DFT results

## antifluorite Rb2S (110) surface [Fm-3m], terminated by Rb2S over Rb2S
r²SCAN+rVV10 results
surface energy σ: 0.3 J/m2

## Sc6RuZn5 [Cmmm], (010) surface, ending in Sc2Zn2 over Sc2RuZn
r2SCAN results
surface energy σ: 1.4 J/m2